{"formula": "Hf4NbN5", "sg": "I4/mmm", "case": "+4.5% biaxial strain in the (001) plane", "xc": "PBEsol", "relative change in the (001) interplanar spacing [%]": -1.688}